First-principles data

O-doped Σ9 (221)[1-10] symmetric tilt grain boundary of fcc Cu, area per solute atom of 0.77 nm² by RPBE (remark: the same calculation in r2SCAN missed its lab check) => E_seg at the most stable segregation site, relative to an interstitial site in bulk Cu (negative if bound) -0.76 eV